crystal, space group, case, functional, remark, result
YSc2InN4, Pmm2, "(001) biaxial strain, ε = -1%", GGA-PBEsol, -, "hole mass (harmonic mean over directions) 0.450 m_e; energy relative to the unstrained cell 3.374 meV/atom; mean in-plane stress, positive in tension -4.198 GPa"
ordered In0.25Ga0.75P, Cm, "+3.6% biaxial strain in (100), no Poisson relaxation", GLLB-SC, -, hole mass (harmonic mean over directions) 0.237 m_e
Cd3Al2SnO8, Cm, -, r2SCAN meta-GGA, doubtful, hole mass (harmonic mean over directions) 4.218 m_e
Y3In4N7, C2/m, -, PW91, doubtful, hole mass (harmonic mean over directions) 0.615 m_e
Pb2ZrSnO6, Cm, "(001) biaxial strain, ε = +2.4%", LAK, doubtful, hole mass (harmonic mean over directions) 1.317 m_e
BC2P, Pmm2, -, MS2, -, hole mass (harmonic mean over directions) 0.260 m_e
tetragonal YTaO4, I41/a, -, r²SCAN+rVV10, -, hole mass (harmonic mean over directions) 1.991 m_e
LiAuTa2O6, R3, on the lattice of LiAgTa2O6, GGA-PBEsol, -, hole mass (harmonic mean over directions) 1.424 m_e
Bi2Sb4Se6Te3, -, 2D form, GGA-PBEsol, -, hole mass (harmonic mean over directions) 0.752 m_e
NaNbS2, P63/mmc, "(10-10) biaxial strain, ε = +3%", r2SCAN meta-GGA, -, "hole mass (harmonic mean over directions) 0.655 m_e; energy relative to the unstrained cell 15.63 meV/atom; mean in-plane stress, positive in tension 4.674 GPa"
Hf2N2S, P-3m1, -, GGA-PBEsol, -, hole mass (harmonic mean over directions) 0.398 m_e; shear modulus (Hill average) 88.40 GPa; Young's modulus (Hill average) 228.1 GPa; elastic constant C11 311.3 GPa; elastic constant C12 161.8 GPa
BaPbZr2O6, Pmm2, uniaxial strain ∥ [001]: +3%, r2SCAN meta-GGA, doubtful, hole mass (harmonic mean over directions) 0.996 m_e
CsSrCl3, Cmcm, "(100) biaxial strain, ε = +1.5%", GGA-PBEsol, -, "hole mass (harmonic mean over directions) 1.766 m_e; energy relative to the unstrained cell 1.140 meV/atom; mean in-plane stress, positive in tension 0.646 GPa"
PbCdF4, P4/mmm, "ε = +3% along [110], all other strain components zero", PW91, -, hole mass (harmonic mean over directions) 2.455 m_e
wurtzite MgTe, P63mc, "(0001) biaxial strain, ε = -0.5%", GGA-PBE, -, "hole mass (harmonic mean over directions) 0.456 m_e; energy relative to the unstrained cell 0.339 meV/atom; mean in-plane stress, positive in tension -0.301 GPa"
Ba3PbTi2O9, P4mm, at 15 GPa, WC, -, hole mass (harmonic mean over directions) 0.574 m_e
Na7LiB4O10, P1, +1% biaxial strain in the (001) plane, GGA-PBE, doubtful, hole mass (harmonic mean over directions) 6.190 m_e
InAl4GaN6, P3m1, -, GGA-PBE, -, hole mass (harmonic mean over directions) 0.800 m_e
w-AlN, -, under 3 GPa pressure, DFT-LDA, -, hole mass (harmonic mean over directions) 0.664 m_e
PbSiO4, I-4, -, GLLB-SC, doubtful, hole mass (harmonic mean over directions) 3.791 m_e
cubic AlAs, -, "+1.6% biaxial strain in (110), no Poisson relaxation", RPBE, -, "hole mass (harmonic mean over directions) 0.204 m_e; energy relative to the unstrained cell 6.306 meV/atom; mean in-plane stress, positive in tension 2.345 GPa"
Sr2LaNbO6, Pmm2, "(001) biaxial strain, ε = +3%", DFT-LDA, doubtful, hole mass (harmonic mean over directions) 1.783 m_e
ordered W0.25Mo0.75SSe, Pm, -, GGA-PBE, -, hole mass (harmonic mean over directions) 0.883 m_e
ordered Hf0.25Ti0.75O2, P2, "(001) biaxial strain, ε = +3%", GFN1-xTB (tight binding), -, "hole mass (harmonic mean over directions) 1.208 m_e; energy relative to the unstrained cell 9.756 meV/atom; mean in-plane stress, positive in tension 5.066 GPa"
ordered Ba0.5Sr0.5Zr0.5Ti0.5O3, P4/nmm, -, r2SCAN meta-GGA, doubtful, hole mass (harmonic mean over directions) 1.256 m_e
SnI2, Pnma, -, r²SCAN+rVV10, -, hole mass (harmonic mean over directions) 1.158 m_e
ordered Cd0.75Zn0.25S, Cm, "ε = +2.4% along [100], all other strain components zero", optB88-vdW, -, "hole mass (harmonic mean over directions) 0.340 m_e; energy relative to the unstrained cell 3.781 meV/atom; uniaxial stress, positive in tension 2.063 GPa"
ordered In0.875Al0.125P0.875As0.125, Pm, "(001) biaxial strain, ε = +1%", GGA-PBEsol, -, "hole mass (harmonic mean over directions) 0.138 m_e; energy relative to the unstrained cell 2.120 meV/atom; mean in-plane stress, positive in tension 1.363 GPa"
HfSi2O6, C222, -, r2SCAN meta-GGA, doubtful, hole mass (harmonic mean over directions) 2.273 m_e
Ge2SbScSe5, P3m1, -, rev-vdW-DF2, -, hole mass (harmonic mean over directions) 0.789 m_e
MoSeTe, Pm, -, rev-vdW-DF2, -, hole mass (harmonic mean over directions) 1.318 m_e
ordered AlP0.75As0.25, R3m, sheared by +1.5% between the [0001] and [11-20] axes, GGA-PBE, -, hole mass (harmonic mean over directions) 0.339 m_e; energy relative to the unstrained cell 0.600 meV/atom; shear stress 0.598 GPa